DFT results

Compound & Space group & Case & Method & Remark & Result \\
\hline
TiPt8 intermetallic & I4/mmm & - & r²SCAN & - & average DOS within approximately ±0.2 eV of the Fermi level 0.881 states/eV per atom \\
Ti2MoAl3 & Cmmm & (100) surface, 8.1 Å film & GGA-PBEsol & - & average DOS within approximately ±0.2 eV of the Fermi level 0.614 states/eV per atom \\
V2MoMn intermetallic & Fm-3m & (110)-oriented surface, 4.2 Å film & HSE & - & average DOS within approximately ±0.2 eV of the Fermi level 0.780 states/eV per atom \\
Cr3Si4 (chromium silicide) & I4/mmm & - & DFT-LDA & - & average DOS within approximately ±0.2 eV of the Fermi level 0.392 states/eV per atom \\
Pt2NiZn & I4/mmm & (100) surface, 3.9 Å film & AM05 & - & average DOS within approximately ±0.2 eV of the Fermi level 1.220 states/eV per atom; spin polarization around the Fermi energy -35.11 %; maximum spin magnetic moment on a single atom 0.373 μB \\
Ir2AuSi2 (iridium gold silicide) & I4/mmm & (101)-oriented surface, 3.5 Å film & BEEF-vdW & doubtful & average DOS within approximately ±0.2 eV of the Fermi level 0.316 states/eV per atom \\
P1 S2 Sc4 Si1(100) slab & I-4m2 & 10.5 Å film & GGA-PBEsol & doubtful & average DOS within approximately ±0.2 eV of the Fermi level 0.286 states/eV per atom \\
Ni2InSn2 & - & (100) film, about 9 Å thick ({100} on the underlying tetragonal axes), with Sb for the outermost Sn & GGA-PBEsol & doubtful & average DOS within approximately ±0.2 eV of the Fermi level 0.538 states/eV per atom \\